Computed values

CuFe$_2$Ni$_2$ [No. 12]
functional: r2SCAN meta-GGA
calculated energy gap: 0.00 eV

Au$_7$Si$_4$Y$_3$ [No. 12]
functional: HSE06 hybrid DFT
calculated energy gap: 0.00 eV

C$_6$H$_9$BBr$_3$P [No. 14]
functional: r2SCAN+rVV10
d$_{NN}$(C–H): 1.08 Å
d$_{NN}$(C–P): 1.79 Å
d$_{NN}$(B–P): 1.95 Å
d$_{NN}$(B–Br): 2.01 Å

As$_{12}$Eu$_{11}$Zn$_6$ [No. 12]
functional: r2SCAN+rVV10
magnetic moment per atom: 2.65 μB per atom

LaMgAl [P63/mmc]
functional: r2SCAN meta-GGA
hyperbolic bandwidth: 0.00 eV
average imaginary part of the interband relative permittivity (800–2500 nm): 25

Ba$_5$F$_5$GaLiN$_3$ [No. 62]
functional: r2SCAN+SOC
valence-band spin splitting Δ$_v$: 0.00 meV
α (VB spin splitting): 0.00 eV Å
CB spin splitting: 0.00 meV
spin-splitting coefficient α$_{CB}$: 0.00 eV Å

MnPt$_6$Zn [No. 123]
functional: r2SCAN meta-GGA
interband ε$_2$ at 3 eV: 14
interband ε$_2$ at 5 eV: 4.9

AuS$_8$Zr$_4$ [No. 216]
functional: r2SCAN meta-GGA
reflectance (λ = 450 nm): 32 %
reflectance (λ = 550 nm): 39 %
reflectance (λ = 633 nm): 33 %
reflectance (λ = 650 nm): 32 %